Al6 Re1 in Cmcm, 0.2 atomic percent excess aluminum
functional: RPBE + dilute-defect thermodynamics
remark: the same calculation in r2SCAN missed its lab check on diffusion in compounds; a lower path may exist; may not be converged with the cell's size
effective activation energy of Re vacancy diffusion along the c axis at 300 °C (formation + migration): 4.15 eV